| formula | symmetry | system | method | remark | result |
|---|---|---|---|---|---|
| clean (110)-oriented NiAl surface | - | Cl atom (bonded to Mo) of intact adsorbed MoOCl4, coverage 1.08 per nm² | r2SCAN ΔSCF on r2SCAN+rVV10 geometries | not checked against measurements; may be in another magnetic state; at best metastable, as a reacted form is lower; a charge-transfer final state, so the main line may lie higher | Cl 2p3/2 BE shift (after adding the work function of the surface without adsorbates, reference: Cl attached to Mo in MoOCl₄ vapor) -3.48 eV; final-state relaxation contribution to the Cl 2p3/2 chemical shift from chlorine bonded to molybdenum in the free MoOCl₄ molecule, vacuum-referenced by adding the adsorbate-free surface's work function -2.21 eV |
| CH₂C(O)CHC(C)O adsorbed on the Ru(0001) surface | - | - | optB88-vdW//rev-vdW-DF2 | the same calculation in rev-vdW-DF2 missed its lab check | ΔE_form with CH₄, H₂O and H₂ gases as the energy reference 5.13 eV |
| zinc blende GeSi | F4̄3m, cubic | Au-on-Ge substitution (Au_Ge) | HSE | unreliable, as a larger cell changes the relaxation energy greatly | ⟨ħω⟩ (e⁻ capture, initial q = 0) 33 meV |
| the gas-phase ion-pair formation e⁻ + CH2FCl → CH2F⁺ + Cl⁻ + e⁻ | - | - | PBE0-D3(BJ)//ωB97X-D3(BJ) | not checked against measurements | thermodynamic threshold energy at 0 K 9.20 eV |
| single Mo adatom on hydroxylated monoclinic HfO2(-111), with 2.3 terminal OH and 2.3 bridging OH per nm² | - | unreacted with the surface | r2SCAN+rVV10 | this method missed its lab check | adatom binding energy Eb, free-atom reference (positive = bound) 1.32 eV |
| N-vacancy defect near the interface between SiO₂ and GaN(11̄00) | - | 0.5 Å into the GaN from interface 1, total charge +1, reaction: the N vacancy + H2 → 2 H on its cations | r²SCAN | one path at one site in one model; the start is hardly a minimum; the reactants have a lower arrangement; the start differs between HSE06 and r2SCAN; not checked against measurements | forward activation energy 0.00 eV; reaction energy (negative = exothermic) -1.83 eV |
| α-quartz SiO2(0001) with 9.7 geminal silanols per nm², after replacing 9.7 OH per nm² by F | - | 1.44 nm² cell | rev-vdW-DF2//r2SCAN+rVV10 | - | change in the vacuum level from the unmodified surface, with potentials aligned deep in the slab 0.91 eV |
| Σ43 (335)[1-10] symmetric tilt grain boundary in CsCl-type RhAl | - | - | r2SCAN + Landauer transport | this method missed its lab check on pure metals' clean boundaries; may not be converged | areal resistance 2.68 fΩ m²; 1 − T̄ (T̄ = mean electron transmission probability) 53.1 %; conductance per area from the Landauer formula 0.1981 ×10¹⁵ S/m² |
| rutile (titanium(IV) oxide) | - | Ti vacancy (V_Ti), charge -3, spin 1/2, about C1 symmetry, nucleus: Ti with 6 O at 1.87 to 2.03 Å, 1.99 Å from the atom with the most spin | HSE | this charge is never the stable one | isotropic HFCC of titanium-47 3.72 MHz; titanium-47 axial hyperfine parameter b, defined by A∥ = a + 2b -0.19 MHz; quadrupole coupling constant eQV_zz/h for titanium-47 19.2 MHz; EFG asymmetry parameter η 0.25; local spin population from Voronoi analysis -0.031 electrons; l = 0 projected spin population in the atom's PAW sphere -0.002 electrons |
| hydrogenated amorphous carbon (a-C:H) with 36% H (modelled as C96H54) | - | one N2 molecule, at one cell's lowest site, centred 2.67 Å from the nearest atom of the undisturbed glass, closest contact N to H 2.53 Å | r2SCAN on r2SCAN+rVV10 geometries | not checked against measurements; the glass is a bond-switching model; for the intact gas, which may also react with the glass | binding energy of the dissolved species in the host (free gas as zero, negative if bound) -0.05 eV |
| near-interfacial O_i defect in an a-Al₂O₃/a-InGa₃Zn₂O₈ stack | - | 2.9 Å into the amorphous Al2O3 from interface 2, bonded to 2 O at charge +2, bonded to 3 Al at charge -2 | HISS | one site in one model; the same calculation in HSE06 missed its lab check | Fermi level above the amorphous InGa₃Zn₂O₈ VBM at which charge states +1 and 0 have equal formation energy 2.20 eV |
| CHC(C)O* + O* → CC(C)O* + OH* on Mo(321) | - | - | harmonic transition-state theory on RPBE//rev-vdW-DF2 | - | log10 of the forward rate constant in s⁻¹ at 200 °C, per site at unit coverages -6.0; log10 of the forward rate constant in s⁻¹ at 300 °C, per site at unit coverages -2.6; log10 of the forward rate constant in s⁻¹ at 400 °C, per site at unit coverages -0.2; log10 of the site-normalized backward rate constant in s⁻¹ at unit coverages, 300 °C 2.5 |